DFT results

HISS run on rutile SnO2 [P42/mnm], P on O's site, net spin 0 μB at charge +7 and 1 μB at charge +6, in a metastable form at charge +6 (remark: it has rearranged away from the named sites; one charge is never the lowest (negative U); an unsure charge correction; from an extrapolated curve; such barriers missed their lab check, and real ones can be far lower) finished: Marcus barrier for electron capture in charge state +7 = 0.16 eV, Marcus hole-capture barrier, q = +6 = 0.38 eV